According to rev-vdW-DF2, substitutional Ru on the Ta site 3.7 Å below the N-terminated ε-TaN(10-11) surface has a height h of Ru above the top atoms of the bare surface of -3.75 Å, a Ru displacement from the ideal lattice site of 0.60 Å, a distance from the ruthenium atom to its nearest nitrogen neighbor of 2.08 Å, a distance from the ruthenium atom to its nearest tantalum neighbor of 2.65 Å, a Bader charge of the ruthenium atom of 0.48 e and a max. host atom displacement of 0.10 Å.